According to r2SCAN+rVV10, the reaction O-H* + SiH2(NEt2)2 → O-SiH2(NEt2)* + HNEt2 (first ligand exchange) on chlorinated α-Al2O3(0001) (terminal Cl: 5.1 per nm², bridging OH: 5.1 per nm²) (cell cross-section 1.37 nm² parallel to the surface) (remark: this method missed its lab check on barriers; the path ends above the lowest product, and the step's own rise may be far lower) has an overall barrier (largest rise from any state to a later one, desorption included) of 2.42 eV.
According to DFT (r2SCAN), the H-N pair (H_i–N_O) in polar orthorhombic HfO2 [#29] (charge +2, at a 3-fold site of O, C1 symmetry, local vibrational mode: the 4th highest of 4, mainly a stretch of O-N) (remark: its lab check passed, but had no case like this; may lie within the host's longitudinal optical band) has an isotope shift of the harmonic wavenumber (¹⁵N in place of ¹⁴N at the defect's N) of -12.1 cm-1 and an isotope shift of the harmonic wavenumber (¹⁸O in place of ¹⁶O at an O 1.50 Å from the defect's N) of -17.3 cm-1.
According to r2SCAN ΔSCF on r2SCAN+rVV10 geometries, a C atom (bonded to 3 F, and to Ru of the surface) of intact adsorbed CF3 on Ru(0001)-(2×2) with 0.25 ML of O in hcp sites (adsorption density 0.99 nm⁻²) (remark: its lab check passed, but had no case like this) has a core-level C 1s binding energy (from the Fermi level, calibrated to one measured line) of 288.96 eV.
At the transition-state theory on r2SCAN+rVV10 level, the reaction P(SiH3)3(g) + Cl* → P(SiH3)2* + SiH3Cl(g) (exchange with a surface group; the two bonds swap partners) at a surface Si atom on Cl-passivated Si(001)-2×1 (calculated in a cell of 2.36 square nanometers) (remark: not checked against measurements) shows a log10 of the rate constant of crossing the barrier in s⁻¹ (from the adsorbed state, 800 °C) of 2.9.
According to HISS, the H interstitial near the SiO2/4H-SiC(11-20) interface (1.5 Å into 4H-SiC from interface 1, bonded to 1 C + 1 Si at charge +1 and to 2 Si at charge -1) (remark: one site in one model; the same calculation in HSE06 missed its lab check) has a transition level above valence band of 4H-SiC (+1/-1) of 2.36 eV.
At the r2SCAN+rVV10 level, a one-layer AlInSe2Te sheet isostructural with α-In2Se3, atomic layers Se-Al-Te-In-Se counted from the bottom (reversed form, fourfold metal above, in the cell of the polar form with fourfold metal below) (remark: not checked against measurements) shows an energy relative to the polar form of -17.90 meV per 5-atom cell and an electrostatic potential step (vacuum above minus below) of 1.293 V.
According to PBEsol (partly with r2SCAN force constants) + T-matrix and Boltzmann transport, C-site Cr in 3C-SiC (q = +2, spin moment 2 μB, Cr relaxed off-site into an interstitial-vacancy-like configuration, defect density 1e20 cm⁻³, T = 300 K, RTA without phonon-carrier scattering) (remark: the same calculation in r2SCAN missed its lab check on dopants that give free carriers; the defect's scattering is probably a little low; leaves out scattering by the defect's spin or reorientation; may not be converged in the phonon mesh; from a small supercell, whose images affect the defect strongly; the force constants are rough; sensitive to a small gap between the defect's levels) has a phonon frequency (below which 50% of the heat is carried) of 1.8 THz and a phonon mean free path (below which 50% of the heat is carried) of 2200 nm.
According to optB88-vdW//rev-vdW-DF2, the elementary step SiH2I2* → SiH2I* + I* on NiSi(111) (Ni/Si termination, PF3 precoverage 2.6 nm⁻²) (1.16 nm² of surface per periodic cell) (remark: not checked against measurements; it may split as it lands) has a reaction energy (each species adsorbed separately) of -1.52 eV.
At the r2SCAN ΔSCF level, the Zn-In pair (Zn_Ga–In_Ga) in β-Ga2O3 (charge -1, on the Ga site with 6 O at 1.94 to 2.07 Å, atom: Zn with 6 O at 1.99 to 2.24 Å, part of the defect) (remark: such values missed their lab check, which had only other elements) shows a core-level Zn 2p binding-energy shift (relative to Zn on Ga's site at charge -1) of 0.03 eV, an initial-state part of the Zn 2p shift (relative to Zn on Ga's site at charge -1) of 0.04 eV and a final-state (screening) part of the Zn 2p shift (relative to Zn on Ga's site at charge -1) of -0.01 eV.
According to DFT (r2SCAN), O-decorated Si dangling bond with three Si back-bonds near the nitrided SiO2/Si(001) interface (1.4 Å from interface 1 on the Si side) (remark: one site in one model; the site was built around H, so may be tight; a lower structure may be missing; the passivant also bonds to other atoms; the defect moves or rebonds away from this site; not checked against measurements) has a binding energy (positive if bound) relative to a free O atom (charge 0 before and after) of 4.92 eV.
At the LAK ΔSCF on r2SCAN geometries level, the nearest metal to an H on metal at an O vacancy holding one H (charge +1) in amorphous Ga-Zn mixed oxide with a molar Ga-to-Zn ratio of 1:1 (remark: not checked against measurements; a learned potential made the glass; without the cell's charged background, about 0.2 eV higher per unit of positive charge; some sites include a lasting rearrangement of the glass) shows a core-level Zn 2p binding-energy shift (relative to its element's mean in the defect-free film, mean over 10 sites where that is Zn) of 0.30 eV, a core-level Zn 2p binding-energy shift (relative to its element's mean in the defect-free film, lowest of 10 sites where that is Zn) of -0.05 eV and a core-level Zn 2p binding-energy shift (relative to its element's mean in the defect-free film, highest of 10 sites where that is Zn) of 0.65 eV.
At the transition-state theory with Eckart tunneling on ωB97M-V//ωB97X-D3(BJ) level, gas-phase CH3OH activation by RhH(CO)3 through oxidative addition to yield RhH2(CH3O)(CO)3 (remark: this method missed its lab check on rates; may be far slower at low pressure) shows a log10 of the reaction probability per collision (100 °C, high-pressure limit) of -26.1, a log10 of the reaction probability per collision (200 °C, high-pressure limit) of -21.8, a log10 of the reaction probability per collision (300 °C, high-pressure limit) of -18.9 and a log10 of the reaction probability per collision (400 °C, high-pressure limit) of -16.8.
At the DD-r2SCAN + one-dimensional multiphonon theory with HSE06 coupling level, Cu on Sn's site in rutile SnO2 [P42/mnm] (net spin 2 μB at charge -1 and 1 μB at charge -2) (remark: depends on where the coupling is taken; such values missed their lab check badly, and real capture can be far faster) shows a direct multiphonon capture cross-section at 300 K (electron capture at charge -1) of 1.9e-20 cm².
At the rev-vdW-DF2 level, cyclo[C(CHC)CHCHCHCH] adsorbed on Al-terminated Ni2Al3(10-11) shows a shortest bond from adsorbate C to surface Al of 2.00 Å and a longest C-C bond length within the adsorbate of 1.50 Å.
According to hybrid DFT (HSE06), C-site Zn in Si2CN4 [#41] (remark: the host's gap may be too narrow) has a transition level above valence band (-1/-2) of 2.96 eV and a transition level below conduction band (-1/-2) of 2.82 eV.
At the ωB97M-V/SMD//B3LYP-D4 level, the breaking of the Si-O bond in a cluster model of SiO2, Si(OSiH3)F2-OSiH3, on reaction with F⁻ in the aqueous phase (microsolvated by 2 extra waters, 1 mol/L etchant, associative route) (remark: this method missed its lab check) shows a Gibbs energy of the product complex relative to the separated reactants (25 °C) of -17.6 kJ/mol.
At the DFT (r2SCAN) level, C2/m β-Ga2O3 with 4.17% Ta-for-Ga substitution (1.6×10²¹ dopants per cm³) (ordered array of neutral impurities, 6 nearest-neighbor O, pure host's r2SCAN lattice, local symmetry C_s, spin-orbit coupling neglected) (remark: not checked against measurements) shows a Fermi level above the conduction band edge of 1.336 eV.
At the hybrid DFT (HSE06) level, interstitial Mn in t-Te (atoms exchanged with reservoirs of the pure elements) (remark: an unsure finite-size correction; a lower state may be missing; a hybrid suits this metal reservoir poorly; not checked against measurements) shows a formation energy with Fermi level in mid gap of -0.35 eV, a most stable charge with Fermi level in mid gap of 2 e, a formation energy with Fermi level at valence band top (charge +2) of -0.96 eV and a formation energy with Fermi level at valence band top (charge +1) of -0.49 eV.
According to rev-vdW-DF2, the reaction Co(CH3C(O)CC(CH3)O)(acac)2* → Co(acac)2* + CH3C(O)CC(CH3)O* on Co/Si-terminated CoSi2(110) (acac: acetylacetonate) (remark: this method missed its lab check; the barrier may be too low, as DFT didn't follow the whole path; the saddle is mainly another motion than the bond's breaking) has an activation barrier from the adsorbed reactant of 0.17 eV.
According to r2SCAN+rVV10, β-Si3N4(0001) terminated with 6.0 OH and 6.0 NH per nm², at an adsorbed HF coverage of 2.7 per nm² (simulation cell with a 1.50 nm² cross-section parallel to the surface) (remark: a rebuilt layer, which a real surface needn't reach; the starting surface has a lower form) has a number of broken back bonds in the cell of 10.
According to B3LYP-D4/C-PCM, the intermediate in the aqueous cleavage of the Si-C bond of SiF3-CH2SiH3 (a cluster model of SiC or SiCO) by OH⁻ with N(CH3)4⁺ (3 further explicit waters, etchant at 1 mol/L, its parts already together, associative path; at this point: adduct) has a Si-C distance (bond to the leaving group) of 1.869 Å, a Si-O distance (new bond) of 1.683 Å and an angle between the new bond and the bond to the leaving group of 124 degrees.
According to DFT (r2SCAN), diffusion of the pair of substitutional Ru and a vacancy on Cu sites in bulk θ-CuAl2 (remark: not checked against measurements; a path might leave an antisite behind) has a migration barrier of 1.88 eV.
According to harmonic transition-state theory on RPBE//rev-vdW-DF2, cleavage of Si2H6* into SiH3SiH2* + H* on a Mo3Si(110) slab terminated by Si and pre-covered by 3.7 N(CH3)2 per nm² (1.35 nm² of surface per periodic cell) (remark: the layer rearranges into a higher form than its reference, and a lower one may exist; an adsorbate has partly split; the saddle has no imaginary mode on a rigid slab; the search may have missed a lower arrangement of the layer) has a log10 of the backward rate constant in s⁻¹ (300 °C, per site at unit coverages) of 9.4.
According to r2SCAN+rVV10, polar orthorhombic (Pca21) ZrO2 with La on 6.25% of the cation sites and Ta on 6.25% of the cation sites (clamped to the polar phase's (001) plane at 0% biaxial strain, in its own lowest orientation, one quasi-random Zr28La2Ta2O64 cell) (remark: not checked against measurements) has an energy relative to the polar Pca21 film of 0.0 meV per formula unit.
At the r2SCAN+rVV10 level, the band of the antisymmetric Rh-C stretch of C bonded to O and three Rh (mixed with the skeletal bend at C bonded to O and three Rh; skeletal bend at Rh bonded to C and 9 Rh; 2 modes per cell) at the reacting site after the step CoCp(CO)2 → Co(C5H5)(CO)* + CO* on clean Rh(111) (cell covering 1.0 square nanometres) (remark: the product may have lower forms) shows a mean length of the stretching bonds of 2.065 Å, a Cartesian force constant between the bond's two atoms (along the bond) of 2.8 eV/Å² and a share of the named motion in the band of 54 %.
According to HSE06 on r2SCAN geometries, C replacing N at an edge-type threading dislocation with an a-type Burgers vector in AlN [#186] (Burgers vector 1/3⟨11-20⟩, line along [0001], glide plane (1-100), core structure: 4 ring, one defect per 10.0 Å of line) (remark: the same calculation in r2SCAN missed its lab check in Si) has a binding energy to the dislocation (positive if they attract, charge -1) of 1.97 eV and a binding energy to the dislocation (positive if they attract, charge +1) of 3.30 eV.
At the DFT (PBEsol) level, H segregant at the N-terminated Cu(111)/WC-type TaN(0001) coincidence interface (1 solute per 0.66 nm², 4:3 surface unit cell match, twist angle 30°, TaN strain -0.6% and -0.6%) (remark: not checked against measurements; an idealized interface, with no sites tried inside the TaN) shows a segregation energy from an interstitial site in bulk Cu (negative if bound) (most stable site) of -0.42 eV.
According to harmonic transition-state theory on rev-vdW-DF2, AlH(CH3)2Cl(ads) → AlH(CH3)2(ads) + Cl(ads) on RuAl(110) with mixed Al/Ru termination (remark: this method missed its lab check on barriers; the saddle is mainly another motion than the bond's breaking; further bonds break past the saddle) has a log10 of the forward rate constant in s⁻¹ (200 °C) of 13.0, a log10 of the forward rate constant in s⁻¹ (300 °C) of 13.1, a log10 of the forward rate constant in s⁻¹ (400 °C) of 13.1 and a log10 of the backward rate constant in s⁻¹ (300 °C, per site at unit coverages) of 8.3.
At the r2SCAN ΔSCF on r2SCAN+rVV10 geometries level, a surface Mo atom (bonded to 10 Mo, and to 2 C of the adsorbate; 0.1 Å above the adsorbate-free surface's top heavy atom; one of 2 alike) beside intact adsorbed Pt(MeCp)Me3 on clean Mo(110) (adsorption density 0.89 nm⁻²) (remark: its lab check passed, but had no case like this; partly dissociated, with a bond stretched by over 18%) shows a core-level Mo 3d5/2 binding-energy shift (relative to the substrate's own line) of -0.15 eV, an initial-state part of the Mo 3d5/2 shift (relative to the substrate's own line) of -0.05 eV and a final-state (screening) part of the Mo 3d5/2 shift (relative to the substrate's own line) of -0.10 eV.
At the DFT (r2SCAN) level, an O atom (bonded to 2 In and 1 Ga; 3.23 Å from the defect) at an O vacancy (charge 0; the missing O was bonded to 3 In; nearest metals In at 1.8 Å, In at 2.0 Å, In at 2.5 Å, Zn at 3.4 Å and Ga at 3.5 Å) in amorphous In-Ga-Zn oxide (In:Ga:Zn = 2:3:1) (remark: such values missed their lab check; a learned potential made the glass) shows a quadrupole coupling C_Q of ¹⁷O of 5.23 MHz and a field-gradient asymmetry η of 0.38.
At the LAK on r2SCAN geometries level, an In atom (bonded to 4 O; to 5 O without the defect; 3.29 Å from the defect) at interstitial H (charge -1; as a hydroxyl; nearest metals In at 2.4 Å, In at 2.5 Å, In at 2.7 Å, In at 2.9 Å and Ga at 3.2 Å) in In-Ga-Zn oxide (amorphous, 10:1:1 metal atomic ratio) (remark: such values missed their lab check, which had only other elements; a learned potential made the glass; it may ionize in a larger cell; metals trap two of the electrons, and in HSE06 such forms are almost never as stable as charge +1; includes a lasting rearrangement of the glass) shows a quadrupole coupling C_Q of ¹¹⁵In of -230 MHz.
According to DD-PBE0 on HSE06 geometries, Al on In's site next to Mo on In's site in bixbyite In2O3 [Ia-3] (charge +2, spin 1/2, on the In site with 6 O at a mean 2.18 Å and the In site with 6 O at a mean 2.19 Å, about C1 symmetry, nucleus: Mo with 6 O at 1.81 to 2.24 Å, part of the defect and with the most spin) (remark: not checked against measurements) has a quadrupole coupling eQVzz/h of ⁹⁵Mo of -2.10 MHz.